DFT results

F at the Σ7 (321)[-111] symmetric tilt grain boundary in fcc Ir, substituting on the most open Ir site, one solute atom per 0.83 nm² by r2SCAN meta-GGA (remark: this method missed its lab check) => segregation energy from a substitutional site in bulk Ir (negative if bound) -1.66 eV